Simulation summary

Q: What does r2SCAN give for the (100) surface plane of ordered AgAl0.5Ga0.5AsI [C2, monoclinic] (9.2 Å thick film)?
A: The electron affinity χ is 4.17 eV.

Q: What does PBEsol give for Zn substituting for Tl in Li2MgTl [Fm-3m] (25% Zn) (remark: doubtful)?
A: The D(E) averaged from about 0.4 eV below to about 0.4 eV above EF is 0.348 states/eV per atom.

Q: What does revPBE+D3(BJ) give for PbZnCu2S4 [I-4, tetragonal]?
A: The D(E) averaged from about 0.2 eV below to about 0.2 eV above EF is 0.329 states/eV per atom.

Task: estimate the PBE result for an Y atom occupying a La lattice site in α-LaC2 (1 out of 8) (remark: doubtful: it includes the strain energy of another functional's geometry).
Answer: ΔE_sub 0.09 eV

Q: What does PBE give for the (100) surface plane of ordered Mg0.2Cd0.6Hg0.2Te [Imm2, orthorhombic] (9.4 Å thick film)?
A: The surface formation energy is 0.20 J m⁻².

Task: estimate the r2SCAN result for S substituting for N in NaLiAsPN4 [I-4] (1 in 16) (remark: doubtful: it includes the strain energy of another functional's geometry).
Answer: ΔE_sub 1.98 eV

Task: estimate the PBEsol result for the (11-20) surface plane of BaSi2 [P6/mmm, hexagonal] (8.2 Å thick film).
Answer: mean nearest-neighbor separation 2.719 Å, film thickness (nucleus to nucleus) 6.694 Å and shortest interatomic distance 2.362 Å

Task: estimate the HSE06 result for a neutral S-on-Se antisite defect in ordered WS1.5Se0.5 [Pmm2, orthorhombic] (24-atom supercell) (remark: doubtful: the step to a band edge, which was taken from another method's bands, may not hold here).
Answer: calculated maximum gap around the Fermi energy 1.481 eV and calculated HOMO-LUMO gap 1.481 eV